DFT results

compound  space group  system  method  remark  A_iso(¹²¹Sb) [MHz]  anisotropic ¹²¹Sb hyperfine constant b (A∥ = a + 2b) [MHz]
diamond cubic Si  Fd-3m  S on Si's site next to Sb on Si's site, charge 0, spin 1/2, about C3v symmetry, nucleus: Sb with 3 Si at 2.54 Å, part of the defect, 3.87 Å from the atom with the most spin  HSE06  the cell is far too small for this state; rough, as it's sensitive to the k-mesh; the isotropic part lacks core polarization  288  1.17